DFT results

Task: estimate the r²SCAN+rVV10 result for the etch step (*Si)SiCl3 + Cl(g) → *Si• + SiCl4(g) (Cl• breaking the last Si-Si back bond; once the site has reacted with 2 HCl) on dimer-reconstructed Si(100)-(2×1) surface with each dimer atom capped by one H (lateral cell area of 1.18 nm²) (remark: this method missed its lab check on barriers; a barrierless path may exist; its electronic state is in doubt; semilocal DFT tends to lower or remove radicals' barriers; the saddle covers only a later part of the step; without the halogen atom's spin-orbit coupling).
Answer: apparent activation barrier relative to the separated reactants -1.02 eV

Task: estimate the LAK on r²SCAN geometries result for an O atom (bonded to 2 In and 2 Zn; 3.92 Å from the defect) at interstitial H (charge -1; as a hydroxyl; nearest metals Zn at 2.4 Å, Ga at 2.5 Å, Ga at 2.5 Å, In at 2.7 Å and Zn at 3.2 Å) in am-InGaZnO4 (remark: such values missed their lab check; a learned potential made the glass; metals trap two of the electrons, and in HSE06 such forms are almost never as stable as charge +1; includes a lasting rearrangement of the glass).
Answer: oxygen-17 quadrupolar coupling C_Q 1.52 MHz